CoPtCu₁₀ (#12)
functional: TM
net magnetic moment μ: 0.13 μ_B/atom